Calculated properties

Compound  System  Theory  Remark  Minimum energy thermochemically required for the reaction at 0 K [eV]
the gas-phase dissociative ionization e⁻ + TiF2(NMe2) → TiF2 + NMe2⁺ (rearranged) + 2 e⁻  -  r2SCAN-D4//ωB97X-D3(BJ)  not checked against measurements  9.65
gas-phase dissociative electron attachment e⁻ + MnCp(CO)2(PH3) → MnCp(CO)2⁻ + PH3  -  r2SCAN-D4//ωB97X-D3(BJ)  not checked against measurements; the double hybrid and the other functionals disagree  0.13
gas-phase dissociative ionization e⁻ + TaEtCl3 → TaCl3 + C2H5⁺ + 2 e⁻  -  CCSD(T)//ωB97X-D3(BJ)  not checked against measurements; a ground state's spin is unsure  10.74
the gas-phase ion-pair formation e⁻ + Mg(NH2)(OtBu) → Mg(OtBu)⁺ (rearranged) + NH2⁻ + e⁻  -  CCSD(T)//ωB97X-D3(BJ)  not checked against measurements  9.94
gas-phase dissociative ionization e⁻ + TiCl3(Me-amd) → TiCl2(Me-amd)⁺ + Cl + 2 e⁻  Me-amd: N,N'-dimethylacetamidinato  PBE0-D3(BJ)//ωB97X-D3(BJ)  not checked against measurements  10.11
gas-phase dissociative ionization e⁻ + Mo(vtms)(CO)5 → Mo(vtms)(CO)4 + CO⁺ + 2 e⁻  vtms: vinyltrimethylsilane  B2GP-PLYP-D3(BJ)//ωB97X-D3(BJ)  not checked against measurements; a structure keeps a stray imaginary mode  15.29
the gas-phase dissociative ionization e⁻ + SbCl2(NEt2) → SbCl2⁺ + NEt2 + 2 e⁻  -  CCSD(T)//ωB97X-D3(BJ)  not checked against measurements  10.76
capture of a free electron by vapor-phase TaF5(NH3) with dissociation to TaF5⁻ + NH3  -  CCSD(T)//ωB97X-D3(BJ)  not checked against measurements  0.18
the gas-phase ion-pair formation e⁻ + TiCl3(Me-amd) → TiCl3⁻ + Me-amd⁺ (rearranged) + e⁻  Me-amd: N,N'-dimethylacetamidinato  B2GP-PLYP-D3(BJ)//ωB97X-D3(BJ)  not checked against measurements  10.02
gas-phase dissociative ionization e⁻ + PhCF3 → C7H4F3 (SMILES FC(F)(F)c1[c]cccc1) + H⁺ + 2 e⁻  parent molecule: trifluoromethylbenzene  CCSD(T)//ωB97X-D3(BJ)  -  18.46
gas-phase ion-pair formation e⁻ + GeCl2(NMe2)2 → GeCl2(NMe2)⁻ + NMe2⁺ (rearranged) + e⁻  -  ωB97M-V//ωB97X-D3(BJ)  not checked against measurements  5.66
gas-phase dissociative electron attachment e⁻ + NiCl2(NCMe) → NiCl(NCMe)⁻ (rearranged) + Cl  NCMe: acetonitrile  CCSD(T)//ωB97X-D3(BJ)  not checked against measurements; a large triples correction  1.17